Simulation summary

Within r²SCAN, monoclinic Li₂O₃Ta (space group No. 12) is found to have an εs of 21.1.
Within r2SCAN and r2SCAN+rVV10, monoclinic C₃H₉Cl₃GaOP (space group No. 9) is found to have an εs of 3.7.
Within r2SCAN and r2SCAN+rVV10, trigonal ordered MgTe₀.₅Se₀.₅ (space group No. 156) is found to have an εs of 7.2.
triclinic CuH₆O₁₄Pb₄S₂ (space group No. 2) was studied in r2SCAN and HSE06, where its εs equals 15.7.
Within r2SCAN and HSE06, tetragonal Ba₂CuIrO₆ (space group No. 87) is found to have an εs of 25.1.
melilite-type Eu₂MnO₇Si₂ was studied in PBEsol+U, where its εs equals 10.3.
monoclinic ordered Ge₀.₄₃₇₅Si₀.₅₆₂₅ (space group No. 6) was studied in r²SCAN, where its εs equals 13.1.
Within r2SCAN+U and HSE06, trigonal Mg₇Mn₅O₁₂ (space group No. 156) is found to have an εs of 13.9.
rhombohedral CrO₆Sc₂V (space group No. 146) was studied in PBEsol+U, where its εs equals 17.2.
NaMnFe2(PO4)3 (space group C2/c) was studied in r2SCAN+U and HSE06, where its εs equals 10.0.
ZnInGaSe2S2 (space group P1) was studied in r²SCAN, where its εs equals 9.4.
Within r²SCAN, trigonal CaO₆SnTe (space group No. 163) is found to have an εs of 9.0.
Ba4In2Te2S5 (space group P4/mbm) was studied in r2SCAN and r2SCAN+rVV10, where its εs equals 13.4.
Within r²SCAN, rhombohedral lithium tungsten oxide (space group No. 148) is found to have an εs of 5.0. Experimentally, it has a static permittivity of 5.5 (rhombohedral, ceramic, microwave frequency).
Within r2SCAN and r2SCAN+rVV10, BaCaAuBi (space group F-43m) is found to have an εs of 36.3.
rhombohedral CaFNSr (space group No. 160) was studied in r²SCAN, where its εs equals 16.6.